With r²SCAN, we obtain for an O atom (bonded to 2 In and 1 Zn; to 3 In and 1 Zn without the defect; 2.26 Å from the defect) at an O vacancy (charge 0; the missing O was bonded to 3 In and 1 Ga; nearest metals In at 2.2 Å, Ga at 2.2 Å, In at 2.4 Å, In at 2.8 Å and In at 3.0 Å) in low-density amorphous structure of InGaZnO4 at 5.53 grams per cubic centimetre (remark: such values missed their lab check; a learned potential made the glass; the sign means little, as η is near 1) a ¹⁷O quadrupole coupling constant (C_Q) of 4.42 MHz and an asymmetry parameter η of the electric field gradient tensor of 0.94.